Calculated properties

- Ag2 As2 S3 Se2 Te1 (space group Cm): PBE average distance d_avg from Te to the 4 nearest atoms 2.776 Å, average distance d_avg from Se to the 4 nearest atoms 2.697 Å
- Cd3HgSTeSe2 (space group Cm): PBEsol average distance d_avg from Te to the 4 nearest atoms 2.765 Å, average distance d_avg from Se to the 4 nearest atoms 2.651 Å
- Hg3 S1 Se2 Te1 Zn1 (space group Pm): PBEsol average distance d_avg from Te to the 4 nearest atoms 2.743 Å, average distance d_avg from S to the 4 nearest atoms 2.535 Å